{"formula": "WAs2 (tungsten diarsenide)", "sg": "C2/m", "xc": "r²SCAN", "density of electronic states g(E) within roughly 0.2 eV on either side of the Fermi level [states/eV per atom]": 0.373}
{"formula": "NbW", "sg": "Cmmm", "xc": "TPSS", "density of electronic states g(E) within roughly 0.2 eV on either side of the Fermi level [states/eV per atom]": 0.668}
{"formula": "GaAlNSb", "sg": "Pmm2", "xc": "revTPSS", "density of electronic states g(E) within roughly 0.2 eV on either side of the Fermi level [states/eV per atom]": 0.298, "average Fermi velocity [10⁵ m/s]": 7.799}
{"formula": "Sr2ZrRuO6", "sg": "C2/m", "xc": "GGA-PBEsol", "density of electronic states g(E) within roughly 0.2 eV on either side of the Fermi level [states/eV per atom]": 0.259, "spin polarisation near the Fermi level [%]": -94.90, "highest spin moment of any atom [Bohr magnetons]": 1.064}